MoO₂Cl₂* dissociation to MoO₂Cl* + Cl* on B/Mo(321) with 16.2 B atoms/nm², 1.11 nm² surface supercell; harmonic transition-state theory on optB88-vdW//rev-vdW-DF2 (remark: the same calculation in rev-vdW-DF2 missed its lab check on clean surfaces' barriers; the barrier may be far too high, as the path may not begin at the reactant's lowest pose; the search may have missed a lower arrangement of the layer; may be too fast, as any rise to the separated fragments isn't counted); log₁₀ of the surface reaction probability per collision from the gas phase at 300 °C 0.0
the reaction Ru(PhEt)(chd)* → Ru(cyclo[CH2CHCHCHCHCH])(PhEt)* + H* on Ru(10-15) precovered with 5.9 NH per nm², 1.69 nm² cell, PhEt: ethylbenzene, chd: 1,3-cyclohexadiene; harmonic transition-state theory on r²SCAN+rVV10//rev-vdW-DF2 (remark: the same calculation in rev-vdW-DF2 missed its lab check on clean surfaces' barriers; the barrier may be far too high, as the path may not begin at the reactant's lowest pose; the layer rearranges into a higher form than its reference, and a lower one may exist; the search may have missed a lower arrangement of the layer; the barrier may be too low, as DFT didn't follow the whole path; may be too fast, as any rise to the separated fragments isn't counted); log10(reaction probability per collision from the gas) at 300 °C, site blocking by the layer ignored 0.0